DFT results

formula & space group & system & functional & DOS within ~0.4 eV of EF [states/eV per atom] \\
\hline
NbSe2 & P63/mmc & W substituting for Nb (site 1 of 2), 25% W & MS2 & 0.560 \\
CoPdSi & P4/nmm & neutral Pd vacancy (VPd), 24 atoms/cell & hybrid DFT (HSE06) & 0.426 \\
Sn2Si9C & P3m1 & neutral Si interstitial (Si_i), 36 atoms/cell & DFT-PBEsol & 0.130 \\
GeBiTe3 & P-1 & - & rVV10 & 0.577 \\